Crystal; Case; Method; μ⊥(TS) − μ⊥(initial surface) per cell, positive toward the vacuum [e Å]; Partial atomic charge (Hirshfeld) of the reacting C in the transition structure [e]; Change in surface-normal dipole per cell with products adsorbed vs. the pre-reaction surface (outward positive) [e Å]
Si(100)-2×1 with the dangling bond of every dimer atom saturated by one F; etch step (*Si)2(*SiF)SiF + CF2(g) → (*Si)2SiF-CF2-*SiF (CF2 inserting into the Si-Si dimer bond), 1.18 nm² slab model; r2SCAN+rVV10; 0.35; 0.20; -0.09